First-principles data

When Hᵢ–Hᵢ in Te1 Zn1 is calculated with HSE06, the binding energy of the complex for (Hᵢ–Hᵢ)⁰ from Hᵢ⁻ + Hᵢ⁺ (> 0 is attractive) is 2.68 eV.
We ran HSE06 on a (010)-oriented orthorhombic Cd1 Mg2 Se5 Zn2 surface [Imm2] (top layer CdSe, then ZnSe, from the bulk band edges) and found that its EA is 3.90 eV.
We ran r2SCAN on the neutral Va_Co defect in hexagonal Co1 Pb3 Zr5 [P6₃/mcm] (Co-rich growth conditions) and found that its defect formation enthalpy ΔH_f is 0.25 eV.
When O vacancy in ZnPt3O6 [Cmmm] (site 8p at 0.21 0.37 0) is calculated with r2SCAN with HSE06 band edges (remark: further charges may be stable), the zero-phonon line energy E_ZPL for capture of an electron by the defect with charge 0 is 0.72 eV, the reorganization energy for electron capture by the q = 0 defect is 0.18 eV, the average phonon energy for electron capture in charge state 0 is 44 meV, the Huang–Rhys factor S (lower bound, electron capture, q = 0) is 4.1, the classical electron capture barrier for charge state 0 is 0.42 eV and the PL band maximum ħω_max for radiative capture of a CBM electron in charge state 0 is 0.55 eV.
When a chemically disordered alloy of Y₀.₂₅Sc₀.₇₅Al₃ [Pm3̄m] is calculated with r2SCAN, the enthalpy of formation is -0.46 eV atom⁻¹.
We ran r2SCAN on a (010)-oriented monoclinic O6 Pb2 Ti1 Zr1 surface [Cm] (top layer a half-occupied layer of O, then Pb₂ZrTiO₂, from the bulk band edges) and found that its VBM depth below vacuum is 6.42 eV.
We ran r2SCAN on the (001) surface of TiNb5C5 [C2/m] (ending in half a plane of Nb over NbC) and found that its vacuum work function is 3.05 eV.
When Ca on Y's site next to N on O's site in cubic Y2O3 [Ia-3] is calculated with HSE06, the charge-state transition level (-/2-) referenced to the VBM is 3.05 eV and the charge-state transition level (-/2-) under the CBM is 2.61 eV.
When the neutral Va_Au defect in tetragonal Au1 Br1 Cs2 [P4/mmm] (Au-rich growth conditions) is calculated with r2SCAN+rVV10, the defect formation enthalpy ΔH_f is 0.76 eV.
We ran r2SCAN on Mg_Zr–F_O in monoclinic ZrO₂ (remark: the host may rearrange around F_O–Mg_Zr(+1)) and found that its metastable charge-state transition level (+/0) referenced to the VBM is 0.59 eV.
When Hᵢ–La_Hf in hafnon (HfSiO₄) is calculated with r2SCAN, the binding energy of the complex for (La_Hf–Hᵢ)⁰ from La_Hf⁻ + Hᵢ⁺ (> 0 is attractive) is 0.50 eV and the binding energy of the complex for (La_Hf–Hᵢ)²⁻ from La_Hf⁻ + Hᵢ⁻ (> 0 is attractive) is -0.04 eV.
We ran HSE06 on Ge-site vanadium in monoclinic Ge3 S2 Se1 [P2₁/m] (Wyck. 2e, frac. coords [0.26, 0.25, 0.49]) and found that its charge-state transition level (0/2-) referenced to the VBM is 0.84 eV and its charge-state transition level (0/2-) under the CBM is 0.06 eV.
When the W_Ta defect in M-type LuTaO₄ is calculated with HSE06, the charge-state transition level (+/0) referenced to the VBM is 3.68 eV, the charge-state transition level (+/0) under the CBM is 2.03 eV, the charge-state transition level (0/-) referenced to the VBM is 4.52 eV and the charge-state transition level (0/-) under the CBM is 1.20 eV.
We ran r2SCAN on a (101)-oriented tetragonal Ag1 Cu1 In2 S4 surface [I4̄] (top layer Cu, then S, from the bulk band edges) and found that its EA is 5.08 eV.
We ran r2SCAN on the (112) surface of kesterite Ag2ZnGeS4 [I-4] (ending in S over Ag2ZnGe, from the bulk band edges) and found that its VBM depth below vacuum is 7.02 eV.
We ran r2SCAN with HSE06 band edges on Cd on Mg's site in Mg4CdS5 [I-4m2] (site 4e at 0 0 0.2, in the growth that favours it most) and found that its formation energy (charge +2, Fermi level at VBM) is 0.44 eV, its formation energy (charge +1, Fermi level at VBM) is -0.05 eV and its formation energy (charge 0, Fermi level at VBM) is -0.02 eV.